reaction [Sc(C6H4O2)(H2O)4]⁺(aq) ⇌ [Sc(C6H4O2)(OH)(H2O)3](aq) + H⁺(aq), ligand, in any protonation state: catecholate | LC-ωPBE-D3(BJ)/SMD//B3LYP-D4 with no outer waters and a literature proton hydration energy (remark: the same calculation in ωB97M-V/SMD missed its lab check; the method's mean absolute error on like measurements is 4.1 log units) | pKa at 25 °C: 7.3